- Mo$_2$N (100) (I4$_1$/amd) on Al$_4$C$_3$ (0001) (R$\bar{3}$m): r²SCAN+rVV10 shortest distance across 2.02 Å, interface dipole 0.95 eV
- La (001) on BAs (110): r²SCAN+rVV10 (remark: this method failed its lab check) work of separation 2.39 J/m², work of adhesion (at most twice the metal's surface energy) 1.68 J/m², contact angle 0 degrees
- Fdd2 Au2O3(010) on Pm-3m RbCaF3(110): r²SCAN+rVV10 with HSE06 band edges valence offset (film less substrate) 3.22 eV, conduction offset (film less substrate) -2.99 eV
- Ru (10$\bar{1}$0) (P6$_3$/mmc) on SrMoO$_4$ (101) (I4$_1$/a): r²SCAN+rVV10 (remark: this method failed a lab check: work of separation) work of separation 0.87 J/m²